[DFT-r2SCAN] orthorhombic AsNi8Zn2 (space group Immm): electronic DOS at the Fermi energy = 0.75 per eV per atom
[DFT-r2SCAN] V3WCr2 (space group P4/mmm): electronic DOS at the Fermi energy = 0.82 per eV per atom
[r2SCAN+rVV10] monoclinic Ba6HgI2Te3 (space group C2/m): electronic DOS at the Fermi energy = 0.37 per eV per atom
[r2SCAN+rVV10] orthorhombic AgSr2Te3 (space group Cmcm): electronic DOS at the Fermi energy = 0.63 per eV per atom
[DFT-r2SCAN] tetragonal CuMnZn4 (space group P4/mmm): electronic DOS at the Fermi energy = 0.31 per eV per atom
[DFT-r2SCAN] rhombohedral AlAu6Ba2Mg (space group R-3m): electronic DOS at the Fermi energy = 0.40 per eV per atom
[DFT-r2SCAN] tetragonal MgPd12Ti3 (space group P4/mmm): electronic DOS at the Fermi energy = 0.43 per eV per atom
[DFT-r2SCAN] tetragonal Ga10NiY2 (space group I4/mmm): electronic DOS at the Fermi energy = 0.20 per eV per atom